Simulation summary

| Formula | Space group | Method | Volume [Å³ per atom] |
|---|---|---|---|
| As1 F1 In2 | No. 129 | SevenNet-l3i5 (machine-learned potential) | 24 |
| BaTaO3 | Pm-3m | DFT (r2SCAN) | 14 |